Calculated properties

crystalline WYC2/amorphous ZrO2 interface
functional: r²SCAN
remark: a learned potential made the glass
vacuum work function of the electrode cleaved from the insulator: 3.626 eV
unrelaxed Wad: 3.879 J/m²

film of P42/nmc HfO2(100) on F-43m GaN(110)
functional: r²SCAN+rVV10
interface separation energy: 1.93 J/m²
smallest cross-interface atomic separation: 1.87 angstrom
interface dipole Δ: -0.93 eV

NiSb deposited on GaAs(001)
functional: r²SCAN
interfacial energy per unit area (γ_int): 0.91 J/m²

film of Imma NiFe2O4(100) [spinel (110)] on F-43m TiNiSn(110)
functional: r²SCAN+rVV10
interface separation energy: 2.72 J/m²
smallest cross-interface atomic separation: 1.80 angstrom
interface dipole Δ: 0.91 eV